DFT results

Calculations on BeO (P42/mnm) (+1% uniaxial strain along [110]) with PET-MAD-S 1.6 (machine-learned potential) yield a lowest optical phonon at the zone centre (negative if imaginary) of 180.4 cm⁻¹.
With PBEsol, we obtain for ordered AlAs₀.₅Sb₀.₅ (P4̄m2, No. 115) a bulk modulus of 62 GPa.
With SevenNet-l3i5 (machine-learned potential), we obtain for Ta₈Ir (I4/mmm, No. 139) (keeping the V₈Ir lattice) (remark: without LO-TO splitting) a highest zone-center phonon frequency of 218 cm-1.
Calculations on Cu2Ga2Te3S (C2) with r2SCAN yield a hole mass (harmonic mean over directions) of 0.243 m_e, a highest zone-centre vibration of the computed cell of 300.8 cm⁻¹ and an energy of mixing from CuGaS2 and CuGaTe2 in the I-42d structure of 30.51 meV/atom.
With rVV10, we obtain for NOBrF₄ (I4cm, No. 108) (at a pressure of 3 GPa) a lowest optical phonon at the zone centre (negative if imaginary) of 75.52 cm⁻¹.
When Fe3Pt (Pm-3m) is measured, the saturation moment per atom is 2.2 μB (Cu3Au (L1_2) type, ordered, extrapolated to 0 K, magnetization). Calculations on L12 Fe₃Pt (Pm3̄m, No. 221) with PBEsol yield a net magnetic moment of 2.0 μB/atom.
Calculations on Au₅Cu₃ (P4/mmm, No. 123) with EAM (force field) yield a bulk modulus of 140 GPa.
Calculations on VNICl3 (P-1) with rVV10 yield a formation energy of -0.9 eV/atom.
Calculations on Sn₂TiS₃Se₃ (P3m1, No. 156) (at a pressure of 1 GPa) with rVV10 yield a lowest optical phonon at the zone centre (negative if imaginary) of 23.39 cm⁻¹.
Calculations on CdMg₆S₇ (R3m, No. 160) with PBEsol (remark: without LO-TO splitting) yield a highest zone-center phonon frequency of 410 cm-1.
Calculations on Y₂HfIn₃ (P4/mmm, No. 123) with PET-OMAD-S (machine-learned potential) yield an elastic constant C44 of 53.15 GPa, a Poisson's ratio (Hill average) of 0.262, a longitudinal speed of sound in a polycrystal of 3.813 km/s, a transverse speed of sound in a polycrystal of 2.165 km/s and an elastic Debye temperature of 250.0 K.
With PET-OMat-S+D3(BJ) (machine-learned potential), we obtain for Sc₂AlN₃ (C2/c, No. 15) a volume of 10 Å³/atom.
Calculations on KMgRhCl₆ (P312, No. 149) with HSE06 yield a computed smallest direct gap of 3.618 eV.
Calculations on CsTiO₆Cl (P312, No. 149) (+1.2% (0001) biaxial strain) with PET-OMAD-S (machine-learned potential) yield a volume of 15 Å³/atom.
With r2SCAN, we obtain for RbHgScF6 (P312) (+1.2% uniaxial strain along [11-20]) (remark: doubtful: two programs disagree under PBEsol) a lattice constant c of 5.706 Å.
Calculations on CaLa₂Ga₃ (P4/mmm, No. 123) (-1.2% [001] uniaxial strain) with HSE06 yield a lowest optical phonon at the zone centre (negative if imaginary) of 56.35 cm⁻¹.
When CdSe0.4Te0.6 (alloy) is measured, the band gap is 1.32 eV (minimum of gap versus composition). Calculations on ordered CdSe₀.₄Te₀.₆ (R3m, No. 160) with HSE12s+SOC yield a computed band gap of 0.8 eV.
With PBEsol, we obtain for Rb₂SrCdAs₂ (P4̄m2, No. 115) an elastic constant C13 of 14.23 GPa, an elastic constant C33 of 37.13 GPa, an elastic constant C44 of 8.77 GPa, a Poisson's ratio (Hill average) of 0.275, a longitudinal speed of sound in a polycrystal of 3.057 km/s and a transverse speed of sound in a polycrystal of 1.702 km/s.
With r2SCAN+rVV10+SOC, we obtain for ordered In₀.₅Ga₀.₅BN₂ (R3m, No. 160) a formation energy of -0.3 eV/atom.
With vdW-DF3-opt1, we obtain for V₃In (Pm3̄n, No. 223) a formation energy of 0.1 eV/atom.
Calculations on HfTaNbC₃ (Imm2, No. 44) with r2SCAN+D3(BJ) (remark: doubtful: it includes the strain energy of another functional's geometry) yield a formation energy of -0.9 eV/atom.
Calculations on ordered W₀.₅Mo₀.₅GeSi (Cm, No. 8) with PBEsol+DMFT yield a largest lasting moment of a d shell in the paramagnet of 0.064 μB, a largest instantaneous moment of a d shell of 1.685 μB and a mass enhancement of the quasiparticles of 1.030.
Calculations on Sr₂CuInO₃Se (P4/nmm, No. 129) with PBEsol yield a mean electron effective mass of 0.17 m_e.
Calculations on PbAt₂ (P6₃mc, No. 186) with CAM-B3LYP yield a computed band gap of 4.5 eV.
With GFN1-xTB (tight binding), we obtain for ordered InP₀.₅As₀.₅ (R3m, No. 160) (+1% (0001) biaxial strain) an energy relative to the unstrained cell of 1.682 meV/atom and a mean in-plane stress, positive in tension of 0.976 GPa.
With SCAN+rVV10, we obtain for LuNi₂B₂C (I4/mmm, No. 139) a density of states within about 0.2 eV of the Fermi level of 0.494 states/eV per atom.
Calculations on Ti₄C₅ (I4/m, No. 87) with PBEsol+DMFT yield a largest lasting moment of a d shell in the paramagnet of 0.031 μB, a largest instantaneous moment of a d shell of 1.454 μB and a mass enhancement of the quasiparticles of 1.024.
Calculations on 1T-HfS₂ (P3̄m1, No. 164) (strained +3% in shear between [11̄00] and [112̄0]) with r2SCAN0 yield a computed smallest direct gap of 3.638 eV.
With HSE06, we obtain for TaMo₃ (Immm, No. 71) a density of states within about 0.4 eV of the Fermi level of 0.401 states/eV per atom.
Calculations on LaCu₂SnGe (I4mm, No. 107) with PBEsol yield a volume of 19 Å³/atom.
Calculations on MgZnAg2 (Fm-3m) with LDA yield a density of states within about 0.2 eV of the Fermi level of 0.260 states/eV per atom and a mean Fermi velocity of 13.44 10⁵ m/s.
With LDA, we obtain for D019 Ti₃Sn (remark: doubtful: it includes the strain energy of another functional's geometry) a formation energy of -0.3 eV/atom.